Computed values

Compound	Case	Method	Remark	H-N distance at the transition state (a bond that the reaction forms) [Å]	Hf-O distance at the transition state (a bond that the reaction forms) [Å]	O-H distance at the transition state (a bond that the reaction breaks) [Å]	Hf-N distance at the transition state (a bond that the reaction breaks) [Å]	Lower bound on the transition state's imaginary frequency [cm-1]	Zero-point correction to the transition-state energy (relative to the separated reactants) [eV]
hydroxylated w-ZnO(0001) with 5.6 bridging OH nm⁻²	reaction O-H* + HfCp(NMe2)3 → O-Hf(C5H5)(NMe2)2* + HNMe2 (HfCp(NMe2)3 = (cyclopentadienyl)tris(dimethylamido)hafnium), 1.08 nm² of surface per supercell	r2SCAN+rVV10	other bonds change too; the polar slab has an unscreened field	1.35	2.20	1.17	2.30	923	0.07